Simulation summary

| Formula | Symmetry | Case | Theory | Remark | Result |
|---|---|---|---|---|---|
| VSi2 | P6222 | hop of a host Si atom into an adjacent Si vacancy, 2.65 Å jump with fractional vector 0.33, -0.35, 0 | PBEsol | not checked against measurements | energy barrier E_b 0.59 eV |
| Pt2Si | I4/mmm | hop of a host Pt atom into an adjacent Pt vacancy, 2.98 Å jump with fractional vector 0, 0, -0.5 | r2SCAN | not checked against measurements; the jump passes through an intermediate minimum | energy barrier E_b 1.80 eV |
| Al | Fm-3m | jump of one solute W atom into a neighboring Al vacancy, 2.83 Å jump with fractional vector 0, 0.5, 0.5 | RPBE | not checked against measurements | energy barrier E_b 2.06 eV |
| Ru | P63/mmc | hop of a single W impurity into an adjacent Ru vacancy, 2.7 Å jump with fractional vector 1, 1, 0 | PBEsol | not checked against measurements | energy barrier E_b 2.19 eV |
| Rh | Fm-3m | hop of a single Ru impurity into an adjacent Rh vacancy, 2.69 Å jump with fractional vector 0, 0.5, 0.5 | r2SCAN | not checked against measurements; not relaxed in its magnetic state | energy barrier E_b 2.12 eV |
| Nb | Im-3m | hop of a single Mg impurity into an adjacent Nb vacancy, 2.86 Å jump with fractional vector 0.5, 0.5, 0.5 | r2SCAN | not checked against measurements | energy barrier E_b 0.60 eV |
| Ir | Fm-3m | hop of a single Al impurity into an adjacent Ir vacancy, 2.72 Å jump with fractional vector 0, 0.5, 0.5 | RPBE | not checked against measurements | energy barrier E_b 0.63 eV |
| Au | Fm-3m | jump of one solute Cr atom into a neighboring Au vacancy, 2.92 Å jump with fractional vector 0, 0.5, 0.5 | RPBE | not checked against measurements | energy barrier E_b 0.67 eV |
| Pt2Al3 | P-3m1 | hop of a host Al atom into an adjacent Al vacancy, 3.04 Å jump with fractional vector 0.33, 0.67, -0.35, from the 1a Al site to the 2d Al site | RPBE | not checked against measurements | energy barrier E_b 0.75 eV; reverse migration barrier 1.12 eV |
| Ta | Im-3m | hop of a single Pd impurity into an adjacent Ta vacancy, 2.86 Å jump with fractional vector 0.5, 0.5, 0.5 | RPBE | not checked against measurements | energy barrier E_b 0.98 eV |
| Al3Ta | I4/mmm | hop of a host Al atom into an adjacent Al vacancy, 2.71 Å jump with fractional vector -0.5, -0.5, 0, from the 4d Al site to an equivalent one, D022 structure | r2SCAN | not checked against measurements | energy barrier E_b 0.65 eV |
| Cu | Fm-3m | jump of one solute Hf atom into a neighboring Cu vacancy, 2.53 Å jump with fractional vector 0, 0.5, 0.5 | RPBE | not checked against measurements; may depend on the cell's size | energy barrier E_b 0.26 eV |
| Mo | Im-3m | hop of a single Sb impurity into an adjacent Mo vacancy, 2.73 Å jump with fractional vector 0.5, 0.5, 0.5 | r2SCAN | not checked against measurements | energy barrier E_b 0.66 eV |
| LaSi2 | I41/amd | hop of a host La atom into an adjacent La vacancy, 4.07 Å jump with fractional vector 0, -0.5, 0.25 | PBEsol | not checked against measurements | energy barrier E_b 3.50 eV |
| HfSi2 | Cmcm | hop of a host Si atom into an adjacent Si vacancy, 2.39 Å jump with fractional vector 0, -0.11, -0.5, from the 4c Si site whose nearest neighbor is Si at 2.39 Å to an equivalent one | RPBE | not checked against measurements | energy barrier E_b 0.31 eV |
| W | Im-3m | jump of one solute Re atom into a neighboring W vacancy, 2.74 Å jump with fractional vector 0.5, 0.5, 0.5 | PBEsol | not checked against measurements | energy barrier E_b 1.80 eV |
| YSi | Cmcm | jump of one host Si atom into a neighboring Si vacancy, 2.5 Å jump with fractional vector 0, -0.15, -0.5 | r2SCAN | not checked against measurements; not relaxed in its magnetic state | energy barrier E_b 0.96 eV |
| Ru2Si | Pnma | jump of one host Ru atom into a neighboring Ru vacancy, 2.73 Å jump with fractional vector 0.15, 0, -0.35, from the 4c Ru site whose nearest neighbor is Si at 2.45 Å to the 4c Ru site whose nearest neighbor is Si at 2.44 Å | PBEsol | not checked against measurements | energy barrier E_b 2.17 eV; reverse migration barrier 1.96 eV |
| Al3Y | P63/mmc | hop of a host Al atom into an adjacent Al vacancy, 3.56 Å jump with fractional vector 0.57, 0.57, 0 | PBEsol | not checked against measurements | energy barrier E_b 1.85 eV |
| ScSi | Cmcm | hop of a host Si atom into an adjacent Si vacancy, 3.67 Å jump with fractional vector 0, 0, -1 | RPBE | not checked against measurements; not relaxed in its magnetic state | energy barrier E_b 3.15 eV |
| TiSi | Pnma | hop of a host Si atom into an adjacent Si vacancy, 2.39 Å jump with fractional vector -0.09, 0.5, 0.29 | r2SCAN | not checked against measurements | energy barrier E_b 0.76 eV |
| TiSi2 | Fddd | hop of a host Si atom into an adjacent Si vacancy, 2.52 Å jump with fractional vector 0.25, 0.07, 0.25, with a the shortest axis and c the longest | RPBE | not checked against measurements | energy barrier E_b 0.67 eV |
| Al2Ti | Cmmm | hop of a host Ti atom into an adjacent Ti vacancy, 3.99 Å jump with fractional vector 0, 0, 1, with the a axis shorter than b | r2SCAN | not checked against measurements | energy barrier E_b 5.62 eV |
| Al3Li | Pm-3m | hop of a host Li atom into an adjacent Li vacancy, 4 Å jump with fractional vector 1, 0, 0 | PBEsol | not checked against measurements | energy barrier E_b 2.15 eV |
| Al6Re | Cmcm | jump of one host Al atom into a neighboring Al vacancy, 2.74 Å jump with fractional vector -0.36, 0, 0, from the 8g Al site to an equivalent one | r2SCAN | not checked against measurements | energy barrier E_b 0.68 eV |
| ZrAl | Cmcm | jump of one host Al atom into a neighboring Al vacancy, 3.37 Å jump with fractional vector 1, 0, 0 | r2SCAN | not checked against measurements; not relaxed in its magnetic state | energy barrier E_b 2.19 eV |